Simulation summary

Q: What does B3LYP-D4/C-PCM with no outer waters give for the water-solvated [RuF2(OH)(H2O)3] complex (doublet state, octahedral geometry)?
A: The Ru–F bond length is 1.993 Å, the Ru–O(hydroxide) bond distance is 1.939 Å, the shortest Ru–O(water) distance is 2.111 Å and the longest Ru–water bond distance is 2.156 Å.

Task: estimate the r2SCAN-D4//ωB97X-D3(BJ) result for the gas-phase dissociative ionization e⁻ + AsH2Br → AsHBr + H⁺ + 2 e⁻ (remark: not checked against measurements).
Answer: thermodynamic threshold energy at 0 K 16.45 eV

Task: estimate the ωB97X-D3(BJ) result for gaseous Ni(acac)2 (name: bis(acetylacetonato)nickel) (remark: a ground state's spin is unsure).
Answer: zero-point energy 6.227 eV

Q: What does transition-state theory on r2SCAN+rVV10 give for the reaction Ru(C6H6)(chd) → Ru(chd)* + C6H6* (Ru(C6H6)(chd) = (benzene)(1,3-cyclohexadiene)ruthenium) on Ru(0001) (clean surface) (A = 1.01 nm², P = 10 Pa) (remark: this method missed its lab check on sticking probabilities; a higher saddle may lie on the way; crowded by its periodic images; the adsorbed molecule has a nearly broken bond; the saddle covers only part of the step; with estimated vibrations)?
A: The log10 of the prefactor of the reaction from the adsorbed state in s⁻¹ at 250 °C is 13.9 and the log10 k_fwd (k_fwd in s⁻¹, adsorbed reactant) at 250 °C is 4.7.

Task: estimate the r2SCAN+rVV10 result for an N atom (in C4H12NSi; bonded to 2 C and Si; accepting an H bond from O) of reacted SiH2(NEt2)2 (split into C4H12NSi (on O) and C4H10N (on Si)) on dried a-SiO2 slab with a free OH coverage of 1.4 nm⁻² and strained Si exposed at the surface (areal coverage of 0.69 per square nanometer) (remark: one small patch, and a learned potential made the glass; the surface is metastable, as it has a lower form; other products may be lower).
Answer: bonded N–C distance 1.47 Å, bonded N–Si distance 1.75 Å, acceptor···H separation in the H bond accepted from O–H 1.76 Å and height above the topmost non-hydrogen atom of the adsorbate-free surface 0.9 Å

Q: What does HSE06 on r2SCAN geometries give for an O atom (bonded to 1 In and 3 Zn; 2.79 Å from the defect) at an O vacancy holding one H (charge -1; as H on metal; the missing O was bonded to 2 In, 1 Ga and 1 Zn; nearest metals Ga at 1.8 Å, Zn at 1.9 Å, In at 2.3 Å, In at 3.5 Å and In at 3.6 Å) in a-InGaZnO4 (cooling rate 270 K/ps) (remark: such values missed their lab check; a learned potential made the glass; metals trap two of the electrons, and in HSE06 such forms are almost never as stable as charge +1; includes a lasting rearrangement of the glass; the sign means little, as η is near 1)?
A: The ¹⁷O quadrupole coupling constant (C_Q) is -2.77 MHz.

Q: What does optB88-vdW//rev-vdW-DF2 give for Mo(CO)6 adsorbed on Mo(110) (remark: the same calculation in rev-vdW-DF2 missed its lab check on binding energies)?
A: The G_ads (harmonic), 10 Pa, 200 °C is -2.96 eV, the G_ads (harmonic), 10 Pa, 300 °C is -2.65 eV and the G_ads (harmonic), 10 Pa, 400 °C is -2.33 eV.

Q: What does optB86b-vdW on r2SCAN geometries give for Ru on Ta's site in Ta2C (P-3m1) (rich limits set by the pure elements or spontaneous vacancies, ignoring other compounds) (remark: not checked against measurements)?
A: The dissolution energy of Ru from bulk Ru (Ta-rich) is 1.63 eV and the dissolution energy of Ru from bulk Ru (C-rich) is 0.63 eV.

Task: estimate the HSE06 ΔSCF on r2SCAN+rVV10 geometries result for a C atom (in C7H10Ru; bonded to 3 C and Ru) of the adsorbed product of the step Si-H* + Ru(EtCp)(dmpd) → Si-Ru(EtCp)* + Hdmpd (dmpd = 2,4-dimethylpentadienyl) on Si(100)-(2×1), with one H on each dimer atom (coverage 0.85 per nm²) (remark: not checked against measurements; the product may have lower forms; less sure, as electrons probably drifted into a level that the hole pulls down).
Answer: core-level C 1s binding-energy shift (relative to C bonded to 3 C and Ru in gaseous Ru(EtCp)(dmpd), 1.42, 1.43, 1.50 and 2.23 Å from its heavy neighbours) -0.32 eV

Task: estimate the HSE06 result for Zn_{i} in beta-Si3N4 (q = +2) (remark: rough, as an atom is too loosely held to be harmonic).
Answer: force constant k of the Zn–N stretch (3 nearest N atoms) 1.1 eV/Å²

Q: What does PBEsol on r2SCAN+rVV10 geometries give for B1 MgO ((111) film, -2% epitaxial strain, R-3m structure, pseudocubic cell with a ≤ b ≤ c) (remark: this method missed its lab check)?
A: The optical dielectric constant along the a axis is 3.12, the bb component of the electronic dielectric tensor is 3.12 and the ε∞ along c is 3.12.

Q: What does r2SCAN-D4//ωB97X-D3(BJ) give for the gas-phase dissociative ionization e⁻ + Ta(NtBu)(OH)2 → Ta(OH)2 + NtBu⁺ (rearranged) + 2 e⁻ (remark: not checked against measurements; a ground state's spin is unsure)?
A: The thermodynamic threshold energy at 0 K is 11.63 eV.